We ran LDA on GaBNAs (P-6m2) (remark: doubtful: it includes the strain energy of another functional's geometry) and found that its E_f is 0.14 eV atom⁻¹. When ZrTaV2Ge2 (P4mm) is calculated with PET-OMat-S (machine-learned potential), the lowest ω_opt(Γ) (< 0 if imaginary) is 100.1 cm^-1. When Ba2InPO6 (Fm-3m, no. 225) (+1.5% biaxial strain in the (001) plane) is calculated with r2SCAN, the lowest ω_opt(Γ) (< 0 if imaginary) is 137.0 cm^-1. We ran PBEsol on Cd3ZnTe4 (R3m, no. 160) (remark: doubtful) and found that its average electronic part of the relative permittivity is 9.155, its directionally averaged lattice thermal conductivity κ_L at room temperature is 3.994 W/mK, its κ_ph(300 K) perpendicular to the c axis is 4.184 W/mK, its phonon thermal conductivity along the c-axis at room temperature is 3.615 W/mK, its average κ_L at room temperature (isotopically pure) is 4.056 W/mK and its direction-averaged n(0) is 3.026. We ran r2SCAN on Nb2MoRu (P4/mmm, no. 123) (remark: without LO-TO splitting) and found that its maximum zone-center phonon frequency (no LO-TO splitting) is 251 cm^-1. When V3Re5 (P4/mmm, no. 123) is calculated with BLYP, the calculated band gap is 0.00 eV. We ran BEEF-vdW on TiV2SiC4 (P3m1, no. 156) (on the lattice of TiMo2SiC4) and found that its average DOS within approximately ±0.2 eV of the Fermi level is 0.516 states/eV per atom. We ran r2SCAN on dolomite CaMgC2O6 (R-3) (+0.5% uniaxial strain along [0001]) and found that its calculated band gap is 5.78 eV. We ran HSE06 on Mg2OS (Cm, no. 8) and found that its calculated direct band gap is 3.389 eV. When MoRu3 (P6_3/mmc, no. 194) is calculated with r2SCAN (remark: without LO-TO splitting), the maximum zone-center phonon frequency (no LO-TO splitting) is 236 cm^-1. When La3FeSb (P4mm) is calculated with r2SCAN (remark: without LO-TO splitting), the maximum zone-center phonon frequency (no LO-TO splitting) is 158 cm^-1. When Ir2RhPt (I-4m2, no. 119) is calculated with PBEsol, the ρ × λ (directional average) is 5.048 10⁻¹⁶ Ω m², the ab-plane ρ × λ is 4.429 10⁻¹⁶ Ω m², the ρ × λ parallel to the c axis is 7.008 10⁻¹⁶ Ω m², the ν (Hill average) is 0.265, the longitudinal wave velocity of the polycrystalline aggregate is 5.449 km s⁻¹ and the polycrystalline shear wave velocity is 3.083 km s⁻¹.